Simulation summary

A W atom (in Cl3OW; bonded to O and 3 Cl, and to 2 Ru and Al of the surface) of reacted WOCl4 (split into Cl3OW (on Al and Ru) and Cl (on Al and Ru)) on bare RuAl(110) (coverage 1.00 per nm²) was studied in r2SCAN+rVV10 (remark: other products may be lower), where its d(W–O) equals 1.77 angstrom, its shortest W-Cl bond distance equals 2.29 angstrom, its distance from W to its farthest bonded Cl neighbor equals 2.87 angstrom, its smallest r(W–Ru) to a substrate atom equals 2.41 angstrom, its d_max(W–Ru) to the surface equals 2.60 angstrom and its W(adsorbate)-Al(surface) bond distance equals 3.20 angstrom.
an Al dangling bond (backed by three N) near the interface of Si₃N₄ on the polar faces of Al₀.₂₅Ga₀.₇₅N (0.7 Å into the Al0.25Ga0.75N from interface 1, the metal face, (0001), of Al0.25Ga0.75N against Si3N4, Fermi level at the VBM of Al0.25Ga0.75N, against H2 molecules) was studied in HISS (remark: one site in one model; not checked against measurements), where its formation energy in charge state +1, referenced to the H-passivated site equals -2.22 eV, its formation energy in charge state 0, referenced to the H-passivated site equals 1.47 eV and its formation energy in charge state -1, referenced to the H-passivated site equals 6.16 eV.
Within PBEsol on r2SCAN+rVV10 geometries, a shorted capacitor of tetragonal (P4mm) KNbO3 (001) between Ir-ended IrAl(001) electrodes (17 cation planes thick, ending in KO, CsCl-type IrAl strained to fit the film, abrupt single-domain model) (remark: not checked against measurements; the electrode is strained by up to 6.1%; sensitive to the k-mesh; carriers spilled into the film in r2SCAN+rVV10, so barriers and fields reflect a pinned band edge, not the interface) is found to have an electric field across the film thickness (negative when opposing the polarisation) of -2.2 MV/cm.
An O atom (neighbours In at 2.07 Å (which has 3 O), Zn at 2.08 Å (4 O), Zn at 2.12 Å (4 O), In at 2.22 Å (6 O); 3.11 Å from the defect) at an O vacancy (charge +1; the missing O was bonded to 1 In and 3 Zn; nearest metals In at 1.6 Å, Zn at 2.0 Å, Zn at 2.2 Å, Zn at 2.6 Å and Zn at 3.0 Å) in amorphous indium gallium zinc oxide with an atomic ratio of In:Ga:Zn = 5:1:6 was studied in LAK on r2SCAN geometries (remark: not checked against measurements; a learned potential made the glass; this form is never the stable one in HSE06), where its Fermi contact coupling A_iso of ¹⁷O equals -50.3 MHz, its smallest-magnitude principal component of the oxygen-17 hyperfine interaction equals -34.7 MHz, its ¹⁷O hyperfine coupling A_yy (intermediate-magnitude principal value) equals -35.3 MHz and its principal value of A(¹⁷O) with the largest magnitude equals -81.0 MHz.
An O atom (bonded to 2 In, 1 Ga and 1 Zn; 3.91 Å from the defect) at an O vacancy holding one H (charge -1; as H on metal; the missing O was bonded to 1 In, 1 Ga and 1 Zn; nearest metals In at 1.8 Å, Zn at 1.9 Å, Ga at 2.1 Å, In at 2.7 Å and In at 3.5 Å) in amorphous InGaZnO₄ was studied in LAK on r2SCAN geometries (remark: such values missed their lab check; a learned potential made the glass; it may ionize in a larger cell; metals trap two of the electrons, and in HSE06 such forms are almost never as stable as charge +1), where its ¹⁷O quadrupolar coupling constant C_Q equals -2.15 MHz.
Within PBEsol on r2SCAN+rVV10 geometries, a free-standing (101) film of 8 cation layers cut from polar orthorhombic (Pca21) Hf0.5Zr0.5O2 (polar axis c, Hf and Zr in alternate planes, bare) (remark: not checked against measurements; includes the effect of the field from its faces' net charge) is found to have a surface excess energy per unit area relative to the parent crystal, averaged over both sides of 1.832 J/m² and an E − E(bulk monoclinic P21/c) of 581.2 meV per cation.
Interstitial Re in diamond cubic Si (Fd-3m) (charge -1, spin 1, about Td symmetry, nucleus: Si with 4 Si at 2.35 to 2.36 Å, 5.94 Å from the atom with the most spin, mean of 12 alike) was studied in DD-PBE0 on HSE06 geometries (remark: sensitive to the k-mesh), where its local spin population from Voronoi analysis equals 0.013 electrons.
Within rev-vdW-DF2, Pt single atom on pristine 1H-phase TaS₂ monolayer, free-standing (remark: the same calculation in r2SCAN+rVV10 missed its lab check) is found to have an E_sheet + E_free atom − E_sheet+atom at the most stable site of 4.17 eV, a ΔE_TS for atom permeation, referenced to the gas-phase atom of -1.73 eV, a ΔE at the most stable site vs. bulk Pt of 1.74 eV and a relative energy of the pass-through transition state (zero: Pt atom in its bulk) of 4.17 eV.
Within HSE06 on r2SCAN geometries, an In atom (bonded to 5 O; 3.18 Å from the defect) at interstitial H (charge +1; as a hydroxyl; nearest metals Zn at 2.5 Å, In at 2.7 Å, In at 2.8 Å, In at 3.2 Å and In at 3.2 Å) in amorphous In-Ga-Zn oxide (In:Ga:Zn = 2:1:1) (remark: such values missed their lab check, which had only other elements; a learned potential made the glass) is found to have a ¹¹⁵In quadrupolar coupling constant C_Q of -110 MHz.
loss of one I atom from adsorbed MoO₂I₂ to the surface, forming MoO₂I* and I*, on Si-terminated MoSi₂(112) in the tetragonal phase was studied in r2SCAN+rVV10//rev-vdW-DF2 (remark: this method puts whole depositions too far uphill; the surface itself rearranges), where its energy change of the surface reaction, each species adsorbed on its own equals -1.04 eV.
the gas-phase reaction MoOCl4 + Si(NH2)(OSiH3)3 → MoO(NHSi(OSiH3)3)Cl3 + HCl (second reactant: a molecular model of an amino group on oxide; surface modeled: silicon oxynitride) was studied in transition-state theory with Eckart tunneling on ωB97M-V//ωB97X-D3(BJ) (remark: not checked against measurements), where its log₁₀ reaction probability per collision (100 °C, high-pressure limit) equals -10.1, its log₁₀ reaction probability per collision (200 °C, high-pressure limit) equals -9.6, its log₁₀ reaction probability per collision (300 °C, high-pressure limit) equals -9.3 and its log₁₀ reaction probability per collision (400 °C, high-pressure limit) equals -9.0.
SiH₂Cl₂ on the Si₀.₅Ge₀.₅(100) surface bearing OH on Si and H on Ge of every dimer in the alternate-side configuration (associative (non-dissociative) adsorption at 0.82 nm⁻²) was studied in rev-vdW-DF2//r2SCAN+rVV10 (remark: not checked against measurements; one random arrangement of the alloy), where its adsorption energy, negative when adsorption is favourable equals -0.47 eV.
The (110) surface of Mo3Al (Pm-3n) (outer planes as cut: Mo2/Al2/Mo2/Mo2 at depths of 0.0/0.9/1.8/2.6 Å) was studied in r2SCAN+rVV10//rev-vdW-DF2 (remark: not checked against measurements), where its work function equals 4.0 eV.
Within HSE06 on r2SCAN geometries, an O atom (bonded to 2 In and 1 Ga; 2.93 Å from the defect) at interstitial H (charge -1; as a hydroxyl; nearest metals Zn at 2.5 Å, In at 2.7 Å, Zn at 2.7 Å, In at 3.0 Å and Ga at 3.1 Å) in amorphous indium gallium zinc oxide with an atomic ratio of In:Ga:Zn = 2:2:1 (remark: such values missed their lab check; a learned potential made the glass; metals trap two of the electrons, and in HSE06 such forms are almost never as stable as charge +1) is found to have a ¹⁷O quadrupolar coupling constant C_Q of 5.35 MHz.
The reaction O-H* + HfCp2Cl2 → O-Hf(C5H5)Cl2* + CpH (HfCp2Cl2 = dichlorobis(cyclopentadienyl)hafnium) on methyl-terminated amorphous SiO₂ with residual OH (2.8 Si-CH₃ and 1.4 OH per nm²), a model of SiOCH (1.45 nm² surface unit cell) was studied in r2SCAN+rVV10 (remark: not checked against measurements; one patch of a glass that a learned potential made; the slab may have a lower form), where its final-state energy with products adsorbed, relative to reactants at infinite separation equals -0.79 eV, its energy of the separated products relative to the separated reactants equals -0.44 eV, its reaction energy including product desorption, relative to the separated reactants, with the surface annealed equals -0.56 eV and its ΔE_des (gaseous product) equals 0.35 eV.
Interstitial Rh in 4H-SiC (P63mc) (in its lowest form at each charge) was studied in DFT-HSE06 (remark: the spin is unsure; not checked against measurements), where its shift of the defect formation energy on -1.5% hydrostatic volume change, q = +1, Fermi level pinned at the valence band maximum equals 322 meV, its shift of the defect formation energy on +1.5% hydrostatic volume change, q = +1, Fermi level pinned at the valence band maximum equals -310 meV, its formation energy at -2% (001) biaxial strain relative to the unstrained crystal, charge state +1, Fermi level at the valence band maximum equals 961 meV, its formation energy at +2% (001) biaxial strain relative to the unstrained crystal, charge state +1, Fermi level at the valence band maximum equals -730 meV, its formation energy at -1% strain under [100] uniaxial stress relative to the unstrained crystal, charge state +1, energetically most favourable orientation, Fermi level at the valence band maximum equals 236 meV and its formation energy at +1% strain under [100] uniaxial stress relative to the unstrained crystal, charge state +1, energetically most favourable orientation, Fermi level at the valence band maximum equals -133 meV.
a 4-layer MoS₂ nanosheet with AbA–BcB–CbC–AcA interlayer registry (stacking listed bottom to top, anions in uppercase) was studied in HSE06 on r2SCAN+rVV10 geometries (remark: not checked against measurements), where its calculated VBM–CBM gap equals 1.5 eV.
A Mo dopant on a Sr site in cubic TiSrO₃ (dopant-favourable growth limit, (Δμ_Mo, Δμ_Sr) = (0, -3.96) eV with respect to the elements) was studied in r2SCAN with HSE06 band edges (remark: not checked against measurements), where its formation energy in the +4 charge state with the Fermi level at the valence band maximum equals -8.01 eV, its formation energy in the +3 charge state with the Fermi level at the valence band maximum equals -5.88 eV, its formation energy in the +2 charge state with the Fermi level at the valence band maximum equals -3.65 eV and its defect formation enthalpy with the Fermi energy at midgap equals -1.34 eV.
Within r2SCAN+rVV10 on r2SCAN geometries, one impact of a neutral 15 eV He atom on bare W(100) (incident along the normal, on a line that passes 1.63 Å from W at the top and 1.06 Å from W 1.5 Å below the top, slab at 0 K, at the moment of the greatest force on the projectile) (remark: not checked against measurements; one trajectory, not a mean) is found to have an E_pot − E_pot(slab at rest, projectile at ∞) of 12.96 eV.
Al2Ti (Cmmm) (0.2 at.% excess Al, with the a axis shorter than b) was studied in RPBE + dilute-defect thermodynamics (remark: the same calculation in r2SCAN missed its lab check on diffusion in compounds), where its effective activation energy of Al vacancy diffusion along the c axis at 300 °C (formation + migration) equals 2.92 eV, its effective activation energy for diffusion along c via the Al antisite-vacancy pair at 300 °C (formation + migration) equals 3.12 eV, its effective activation energy for diffusion along c via the Ti antisite-vacancy pair at 300 °C (formation + migration) equals 5.22 eV and its effective diffusion activation energy, interstitial Al, c direction, 300 °C, including formation and migration contributions equals 3.30 eV.
the gas-phase reaction Cd(NEt2)2 → Cd(NHEt)(NEt2) + C2H4 was studied in CCSD(T)//PBE0-D3(BJ) (remark: not checked against measurements), where its enthalpy of reaction at 298 K equals 80.4 kJ mol⁻¹.
Within ωB97M-V//ωB97X-D3(BJ), the gas-phase DEA reaction SiFBr₃ + e⁻ → SiFBr₂ + Br⁻ (remark: not checked against measurements) is found to have a 0 K thermochemical limit for the reaction of 0.69 eV.
A Sb dopant on a Zn site in wurtzite ZnO (P6₃mc, no. 186) (charge +2, spin 1/2, about C3v symmetry, nucleus: O with 1 Sb at 1.99 Å and 3 Zn at 2.09 Å, 1.99 Å from the atom with the most spin) was studied in r2SCAN on HSE06 geometries (remark: this charge is never the stable one), where its ¹⁷O quadrupole coupling constant equals -3.85 MHz and its local spin population from Voronoi analysis equals 0.114 electrons.
Within transition-state theory on r2SCAN+rVV10 (no better than guessing on published processes), the initial uptake of tricarbonyl(trimethylenemethane)ruthenium after the inhibitor aniline (100 Pa; a full layer wherever it stays) on disordered RuO2 layer on Ru(0001), with 3.8 OH per nm² (a model of ruthenium's native oxide) versus amorphous SiO2 with 4.1 OH per nm² (precursor supplied at 10 Pa) (remark: this method missed its lab check on sticking probabilities; first steps on ideal surfaces, not a film's selectivity; one patch of a glass that a learned potential made; the limits are for a further step that takes 1 s or no time; the reference surface relaxed to a lower form; the slab has a lower form; this approach missed its lab check on selectivity; uptake on oxidised Ru may be too low) is found to have a log₁₀ of uptake rate on oxidized Ru over SiO₂ (lower limit, 250 °C) of -26.6, a log₁₀ of uptake rate on oxidized Ru over SiO₂ (lower limit, 350 °C) of -22.3, an upper bound on log10(r_ox-Ru/r_SiO₂) at 250 °C of -25.1 and an upper bound on log10(r_ox-Ru/r_SiO₂) at 350 °C of -19.0.